Crystal, Symmetry, System, Functional, Remark, Result, expt.
In2Al5N7, I-4m2, -, PBEsol, doubtful, mh* (harmonic average over directions) 0.609 m₀, -
HfMoO5, Pm, -, PBEsol, -, mh* (harmonic average over directions) 1.954 m₀, -
AlScO3, "R32, no. 155", +2% uniaxial strain parallel to [0001], vdW-DF, doubtful, mh* (harmonic average over directions) 1.764 m₀, -
KTiHf2O6, Amm2, -, r2SCAN, doubtful, mh* (harmonic average over directions) 7.637 m₀, -
PbHfSr2O6, "P4/m, no. 83", -, r2SCAN, -, mh* (harmonic average over directions) 1.349 m₀, -
rock-salt LiBr, "Fm-3m, no. 225", 0.5 GPa, r2SCAN, doubtful, mh* (harmonic average over directions) 0.904 m₀, -
Ta2Zn4O9, "P-3c1, no. 165", -0.5% equibiaxial strain in (0001), LDA, -, mh* (harmonic average over directions) 1.457 m₀; strain-induced change in total energy 0.623 meV atom⁻¹; average in-plane stress (σxx + σyy)/2 (tensile > 0) -1.815 GPa, -
ordered Sn0.5Si0.5O2, "P2, no. 3", +0.8% equibiaxial strain in (010), r2SCAN, -, mh* (harmonic average over directions) 5.322 m₀, -
ScInYN3, P-3m1, -0.75% biaxial strain in the (0001) plane, PBE, -, mh* (harmonic average over directions) 0.426 m₀; strain-induced change in total energy 1.903 meV atom⁻¹; average in-plane stress (σxx + σyy)/2 (tensile > 0) -2.983 GPa, -
TiSnPb2O6, "Amm2, no. 38", -, PBE, doubtful, mh* (harmonic average over directions) 0.720 m₀, -
Ag2Li3F5, "Immm, no. 71", -1.6% equibiaxial strain in (001), r2SCAN, -, mh* (harmonic average over directions) 2.118 m₀, -
Y3Ga2N5, R-3m, -, PBE, -, mh* (harmonic average over directions) 0.400 m₀, -
Sb3AsSe3, R3m, -, PBE+D3, -, mh* (harmonic average over directions) 0.727 m₀, -
SnGe3SSe3, "Pm, no. 6", +3% uniaxial strain parallel to [001], rev-vdW-DF2, -, mh* (harmonic average over directions) 0.286 m₀; strain-induced change in total energy 2.986 meV atom⁻¹; longitudinal stress in uniaxial tension (+) or compression (−) 1.328 GPa, -
ordered Sc0.75In0.25N, "Cmmm, no. 65", "(001)-plane biaxial strain: +2.4%, cell clamped out of plane", PBE, -, mh* (harmonic average over directions) 0.365 m₀; strain-induced change in total energy 18.32 meV atom⁻¹; average in-plane stress (σxx + σyy)/2 (tensile > 0) 9.997 GPa, -
Ga2Al3Sb2As3, Cm, -, r2SCAN, -, mh* (harmonic average over directions) 0.198 m₀, -
ZnSiO3, "Imm2, no. 44", "(010)-plane biaxial strain: +2%, cell clamped out of plane", PBEsol+D3, -, mh* (harmonic average over directions) 0.939 m₀, -
Ga2SrAs2, "P21/c, no. 14", -1% equibiaxial strain in (001), PBEsol, -, mh* (harmonic average over directions) 0.536 m₀; strain-induced change in total energy 0.937 meV atom⁻¹; average in-plane stress (σxx + σyy)/2 (tensile > 0) -0.540 GPa, -
NaScF4, "R-3m, no. 166", -, GLLB-SC, doubtful, mh* (harmonic average over directions) 1.701 m₀, -
24R-SiC, -, "(0001)-plane biaxial strain: -1.5%, cell clamped out of plane", PBEsol, -, mh* (harmonic average over directions) 0.725 m₀; strain-induced change in total energy 9.229 meV atom⁻¹; average in-plane stress (σxx + σyy)/2 (tensile > 0) -9.740 GPa, "unstrained SiC (6H, P63mc): hole mass 1 m_e (single overall value)"
Mo4S3Te5, Cm, "-3.6% uniaxial strain along [010], other dimensions held", optB88-vdW, -, mh* (harmonic average over directions) 1.287 m₀, -
ZnMgCa2N2I2, "Cmm2, no. 35", -, PBEsol, -, mh* (harmonic average over directions) 1.788 m₀, -
ordered Ge0.5Si2.5N4, "Pm, no. 6", -1.5% equibiaxial strain in (001), GFN1-xTB (tight binding), -, mh* (harmonic average over directions) 1.901 m₀; strain-induced change in total energy 5.296 meV atom⁻¹; average in-plane stress (σxx + σyy)/2 (tensile > 0) -4.952 GPa, -
Nb2ScLaO8, "I-4, no. 82", -3% uniaxial strain parallel to [001], PBE, -, mh* (harmonic average over directions) 1.685 m₀, -
ordered Sn0.1Si0.4Ge0.5, "Cm, no. 8", -, LDA, -, mh* (harmonic average over directions) 0.141 m₀, -
rock-salt AgCl, -, -, revPBE+D3(BJ), -, mh* (harmonic average over directions) 0.687 m₀, -
Al2ScLaO6, "P4/mmm, no. 123", using the LaYAl2O6 cell parameters, LDA, doubtful, mh* (harmonic average over directions) 0.834 m₀, -
Al3GaIn2N6, "Cm, no. 8", +0.8% uniaxial strain parallel to [010], PBEsol, -, mh* (harmonic average over directions) 0.489 m₀; strain-induced change in total energy 0.549 meV atom⁻¹; longitudinal stress in uniaxial tension (+) or compression (−) 1.888 GPa, -
ordered Sc0.8In0.2N, "C2/m, no. 12", -, PBEsol, -, mh* (harmonic average over directions) 0.520 m₀, -
NbLiCl6, "R-3, no. 148", -, PBE, -, mh* (harmonic average over directions) 2.804 m₀; Hill-averaged shear modulus GH 9.40 GPa; Young's modulus E in the Hill approximation 23.02 GPa; stiffness matrix element C11 23.57 GPa; stiffness matrix element C12 5.66 GPa, -
ZnGaAlO4, "R3m, no. 160", -3% uniaxial strain parallel to [11-20], PBE, doubtful, mh* (harmonic average over directions) 1.223 m₀, -
gamma-Si3N4, Fd-3m, -2.4% biaxial strain in the (001) plane, PBEsol, doubtful, mh* (harmonic average over directions) 0.679 m₀, -